1. BaHfN2 in P4/nmm: the study of doping limits (r2SCAN+rVV10, against HSE06's band edges) p-type doping limit above the valence-band top 0.25 eV, n-type doping limit below the conduction-band bottom -0.96 eV, higher doping limit 0.25 eV
2. Ag(100) homoepitaxy under +2% strain at 220 K and a deposition rate of 0.001 ML/s: PBE hop and exchange barriers with kinetic Monte Carlo atoms swapped into the seed 0.0 %